| formula | symmetry | system | method | remark | result |
|---|---|---|---|---|---|
| MnCdSe2 | No. 8 | ε_biax = +0.8% in the (010) plane | DFT-PBEsol | - | longest distance from Se to its first shell of neighbours 2.643 Å; strain normal to the (010) plane -0.900 % |
| NbFeAs2Cl2 | No. 187 | FM | PBE+D3(BJ) | - | formation energy -0.48 eV/atom |
| ZnHg2Se3 | No. 119 | - | PET-OMat-S+D3(BJ) (machine-learned potential) | without LO-TO splitting | highest zone-center phonon 199 cm-1 |
| Al3MgB8 | No. 69 | - | optB88-vdW | - | calculated band gap 0.00 eV |
| ScTaO4 | I-4m2 | +3% uniaxial strain along [100], other dimensions held | hybrid DFT (HSE06) | - | calculated smallest direct gap 4.360 eV |
| Al2GaN3 | No. 8 | -3.6% strain along [100], no Poisson relaxation | DFT-PBE | - | hole mass (harmonic mean over directions) 0.638 m_e; energy relative to the unstrained cell 15.91 meV/atom; uniaxial stress, positive in tension -12.92 GPa |
| PbSn4Ge3 | No. 6 | shear strain of +0.75% between the [010] and [001] directions | DFT-PBE | - | density of states within about 0.2 eV of the Fermi level 0.105 states/eV per atom |
| NbTi3Ge4 | Pmmm | - | RPBE | doubtful: it includes the strain energy of another functional's geometry | formation energy -0.35 eV/atom |